Simulation summary

According to DFT-HSE06, trigonal AuSc18Ga5O36 (P-3, no. 147) has a mass density of 4.65 g/cc.
According to DFT-r2SCAN, orthorhombic Mg2CoNiIr2 (Cmcm, no. 63) has a mass density of 10.45 g/cc, a signed distance to the hull of all other phases (positive above) of 41 meV/atom, a cohesive energy per atom of 4.76 eV per atom and a total DOS at the Fermi energy of 0.62 per eV per atom.
According to DFT-r2SCAN, Ag23Au(BO4)(AsO4)7 (P1) has a mass density of 6.85 g/cc, a signed distance to the hull of all other phases (positive above) of 31 meV/atom and a cohesive energy per atom of 3.67 eV per atom.
According to DFT-r2SCAN, orthorhombic Ac3SiS2 (Pmma, no. 51) has a mass density of 6.98 g/cc, a signed distance to the hull of all other phases (positive above) of 27 meV/atom, a cohesive energy per atom of 5.33 eV per atom and a total DOS at the Fermi energy of 0.31 per eV per atom.
At the DFT-r2SCAN level, monoclinic AlPaBr6Cl2 (C2, no. 5) shows a mass density of 3.70 g/cc and a cohesive energy per atom of 3.63 eV per atom.
According to DFT-HSE06, orthorhombic RhSn10Ge4SbO32 (F222, no. 22) has a mass density of 6.83 g/cc.
According to DFT-r2SCAN, monoclinic Tb4Zr2N5 (C2/m, no. 12) has a mass density of 8.82 g/cc, a signed distance to the hull of all other phases (positive above) of 42 meV/atom and a total DOS at the Fermi energy of 0.30 per eV per atom.
According to DFT-r2SCAN, trigonal RbTaTeO6 (P-31c, no. 163) has a mass density of 5.32 g/cc, a signed distance to the hull of all other phases (positive above) of 89 meV/atom and a cohesive energy per atom of 5.17 eV per atom.
According to DFT-r2SCAN, hexagonal CaHf12PbGe4C6 (P-6, no. 174) has a mass density of 11.40 g/cc, a signed distance to the hull of all other phases (positive above) of 165 meV/atom, a cohesive energy per atom of 6.70 eV per atom and a total DOS at the Fermi energy of 0.36 per eV per atom.
According to r2SCAN+U, triclinic Ba3PdV4(PO4)8 (P1, no. 1) has a mass density of 3.73 g/cc and a signed distance to the hull of all other phases (positive above) of 26 meV/atom.
At the DFT-r2SCAN level, triclinic K2Mo2O7 (P-1, no. 2) shows a mass density of 3.61 g/cc, a signed distance to the hull of all other phases (positive above) of -20 meV/atom and a cohesive energy per atom of 5.24 eV per atom.
According to DFT-r2SCAN, tetragonal BaZr2Ru3PtAl2 (P4/nmm, no. 129) has a mass density of 8.18 g/cc, a signed distance to the hull of all other phases (positive above) of 71 meV/atom, a cohesive energy per atom of 5.76 eV per atom and a total DOS at the Fermi energy of 0.37 per eV per atom.
At the DFT-r2SCAN level, NiCo3As4Te4 (R3) shows a mass density of 7.99 g/cc, a signed distance to the hull of all other phases (positive above) of 57 meV/atom, a cohesive energy per atom of 3.45 eV per atom and a total DOS at the Fermi energy of 0.25 per eV per atom.
At the r2SCAN+rVV10 level, CdAl2SnN4 (Pc) shows a mass density of 5.61 g/cc, a signed distance to the hull of all other phases (positive above) of 56 meV/atom and a cohesive energy per atom of 4.73 eV per atom.
According to r2SCANh, monoclinic Cu6Cd5ZnAl6S18 (Cm, no. 8) (non-spin-polarized) has a mass density of 3.99 g/cc.
According to DFT-r2SCAN, orthorhombic ScHf2IrGe2 (Cmcm, no. 63) has a mass density of 11.03 g/cc, a signed distance to the hull of all other phases (positive above) of 27 meV/atom, a cohesive energy per atom of 6.15 eV per atom and a total DOS at the Fermi energy of 0.50 per eV per atom.